{"formula": "unsupported (111) nanosheet comprising 5 cationic layers of orthorhombic Pbcn-ZrO2", "case": "indices for (a, b, c) = (5.0, 5.6, 5.2) Å, 2 H2O(ads) per 48 Å² on each side", "xc": "r2SCAN+rVV10", "remark": "not checked against measurements; the Pbcn crystal isn't quite a minimum; it may have no barrier to the lower form; only metastable", "σ_surf along the 7.22 Å cell vector (tension-positive convention) [N/m]": 1.20, "surface stress τ transverse to the 7.22 Å unit-cell edge (τ > 0 tensile) [N/m]": 0.07, "unsigned shear surface stress along the cell's 7.22 Å side [N/m]": 0.57}